Computed values

[GGA-PBEsol] Cs2Tl3Cl5 (cesium thallium chloride) (C2/m, no. 12): electron effective mass m* = 0.80 m_0
[r²SCAN+rVV10] SrCaCr2O8 (I-4m2): electron effective mass m* = 1.37 m_0
[rVV10] TeSe2 (R-3m, no. 166), 2D sheet, 1 ML: electron effective mass m* = 0.11 m_0
[r²SCAN] CsRbPbCd2Se4 (Cm): electron effective mass m* = 0.47 m_0
[HSE] CsLiHgSe2 (cesium lithium mercury selenide) (I-4m2, no. 119): electron effective mass m* = 0.19 m_0
[r²SCAN+D3(BJ)] ZrPtSSe3 (Cm, no. 8): electron effective mass m* = 0.44 m_0
[HISS] CrGaSe3 (chromium gallium selenide) (P21/m, no. 11): electron effective mass m* = 1.20 m_0
[HISS] GaSe2 (gallium selenide) (P-1, no. 2): electron effective mass m* = 0.32 m_0
[r²SCAN] Sn2HfSiO6 (R3, no. 146): electron effective mass m* = 0.97 m_0
[r²SCAN] Ba5Bi2O2 (barium bismuth oxide) (C2/m, no. 12): electron effective mass m* = 0.75 m_0
[rev-vdW-DF2] In4Al4Se7S (Pm) (remark: doubtful: the result may have an error that comes from the set-up or the analysis): electron effective mass m* = 0.34 m_0
[DFT-LDA] ordered HfS1.5Se0.5 (P21/m, no. 11) (remark: doubtful): electron effective mass m* = 0.51 m_0